DFT results

GGA-PBEsol predicts that Ga2SbB2P5 (Cm) has a crystallographic density Dx of 3.846 g/cm^3, a mean nearest-neighbour distance of 2.110 Å, a lattice parameter a of 22.48 Å, a cell length b of 3.524 Å, a unit cell dimension c of 4.794 Å and a lattice angle β of the conventional cell of 95.54 degrees.

r²SCAN predicts that Mo4Si3Ge (C2/m) has a crystallographic density Dx of 7.570 g/cm^3, a mean nearest-neighbour distance of 2.506 Å, a lattice parameter a of 11.83 Å, a cell length b of 6.601 Å, a unit cell dimension c of 3.153 Å and a lattice angle β of the conventional cell of 105.4 degrees.

r²SCAN gives trigonal CdZnSSe (#156) a crystallographic density Dx of 4.987 g/cm^3, a mean nearest-neighbour distance of 2.467 Å, a lattice parameter a of 4.062 Å, a unit cell dimension c of 20.18 Å and an average nearest-neighbor distance at the 4-coordinate Zn site of 2.452 Å.

HSE06 gives tetragonal Tl2GeCl5Br (#107) a crystallographic density Dx of 4.752 g/cm^3, a mean nearest-neighbour distance of 2.597 Å, a lattice parameter a of 7.111 Å, a unit cell dimension c of 10.21 Å and an avg. distance from Tl to its 12 NNs of 3.579 Å.

r²SCAN gives Sn4GeSi3 (Cm) a crystallographic density Dx of 4.752 g/cm^3, a mean nearest-neighbour distance of 2.609 Å, a lattice parameter a of 14.17 Å, a cell length b of 4.278 Å, a unit cell dimension c of 7.397 Å and a lattice angle β of the conventional cell of 100.1 degrees.

GGA-PBEsol gives LuRh2PtB (P4/mmm) a crystallographic density Dx of 13.59 g/cm^3, a mean nearest-neighbour distance of 2.249 Å, a lattice parameter a of 4.156 Å, a unit cell dimension c of 4.151 Å and an average nearest-neighbor distance at the 12-coordinate Lu site of 2.938 Å.

r²SCAN gives cubic Zr4GeSn3 (#215) a crystallographic density Dx of 4.891 g/cm^3, a mean nearest-neighbour distance of 2.721 Å, a lattice parameter a of 6.459 Å and an average nearest-neighbor distance at the 4-coordinate Zr site of 2.800 Å.

r²SCAN predicts that cubic Pt3Mg (#221) has a crystallographic density Dx of 16.69 g/cm^3, a mean nearest-neighbour distance of 2.778 Å, a lattice parameter a of 3.929 Å and an average nearest-neighbor distance at the 12-coordinate Mg site of 2.778 Å. As measured, Pt3Mg (Pm-3m) has a = 3.906 Å (Cu3Au type).

HSE06 gives orthorhombic Li2CsCl3 (#71) a crystallographic density Dx of 2.838 g/cm^3, a mean nearest-neighbour distance of 2.592 Å, a lattice parameter a of 4.519 Å, a cell length b of 5.264 Å, a unit cell dimension c of 12.45 Å and an average nearest-neighbor distance at the 8-coordinate Cs site of 3.557 Å.

HSE06 gives K3RbSn2As4 (Cm) a crystallographic density Dx of 3.510 g/cm^3, a mean nearest-neighbour distance of 2.951 Å, a lattice parameter a of 15.49 Å, a cell length b of 6.960 Å, a unit cell dimension c of 7.381 Å and a lattice angle β of the conventional cell of 118.4 degrees.

r²SCAN gives HfAgPtZn (I-4m2) a crystallographic density Dx of 13.58 g/cm^3, a mean nearest-neighbour distance of 2.790 Å, a lattice parameter a of 4.556 Å, a unit cell dimension c of 6.442 Å and an average nearest-neighbor distance at the 12-coordinate Ag site of 2.934 Å.

r²SCAN predicts that MoPdGe (P-62m) has a crystallographic density Dx of 10.07 g/cm^3, a mean nearest-neighbour distance of 2.490 Å, a lattice parameter a of 6.323 Å, a unit cell dimension c of 3.930 Å and an average nearest-neighbor distance at the 11-coordinate Mo site of 2.853 Å.

r²SCAN predicts that monoclinic BaSrCaWO6 (#8) has a crystallographic density Dx of 6.293 g/cm^3, a mean nearest-neighbour distance of 2.096 Å, a lattice parameter a of 10.12 Å, a cell length b of 5.870 Å, a unit cell dimension c of 5.920 Å and a lattice angle β of the conventional cell of 125.2 degrees.

r²SCAN gives trigonal AgLiZnTe2 (#156) a crystallographic density Dx of 5.816 g/cm^3, a mean nearest-neighbour distance of 2.741 Å, a lattice parameter a of 4.482 Å, a unit cell dimension c of 7.148 Å and an average nearest-neighbor distance at the 9-coordinate Ag site of 3.197 Å.

r²SCAN predicts that tetragonal MgCdGe2P4 (#82) has a crystallographic density Dx of 3.788 g/cm^3, a mean nearest-neighbour distance of 2.388 Å, a lattice parameter a of 5.759 Å, a unit cell dimension c of 10.73 Å and an average nearest-neighbor distance at the 4-coordinate Ge site of 2.334 Å.

r2SCAN+D3(BJ) gives TiTeSe2S2 (P-1) a crystallographic density Dx of 4.675 g/cm^3, a mean nearest-neighbour distance of 2.525 Å, a lattice parameter a of 6.961 Å, a cell length b of 7.064 Å, a unit cell dimension c of 7.306 Å and an average nearest-neighbor distance at the 6-coordinate Ti site of 2.522 Å.